Calculated properties

ordered Mg0.25Hg0.25Zn0.5Te0.25Se0.75 (space group Cm) was studied in DFT-r2SCAN, where its atomic volume equals 26.6 A^3/atom.

Within SevenNet-0 (machine-learned potential), AlSiS3 (space group P-31m) is found to have an atomic volume of 20.1 A^3/atom.

Ga7P4Sb3 (space group R3m) was studied in DFT-r2SCAN, where its atomic volume equals 23.8 A^3/atom.

Within DFT (LDA), Co2NiSi3P6 (space group C2) (at 8 GPa) is found to have an atomic volume of 14.9 A^3/atom.

Within GAM, AlGa2NAs2 (space group Imm2) is found to have an atomic volume of 19.4 A^3/atom.

MoB3 (space group R-3m) (+2.4% biaxial strain in the (0001) plane) was studied in HSE12s, where its atomic volume equals 9.2 A^3/atom.

ordered Cs0.5K0.5NaTe (space group P-3m1) was studied in PBEsol+D3(BJ), where its atomic volume equals 33.5 A^3/atom.

Sc2PN (space group P4/mmm) (at 4.5 GPa) was studied in HSE12, where its atomic volume equals 14.7 A^3/atom.